First-principles data

DFT (r2SCAN) gives an In atom (bonded to 6 O at 2.11 to 2.29 Å) in am-InGaZnO4 (defect-free quenched configuration #8) (remark: such values missed their lab check, which had only other elements; a learned potential made the glass) a quadrupole coupling C_Q of ¹¹⁵In of -187 MHz and a field-gradient asymmetry η of 0.62.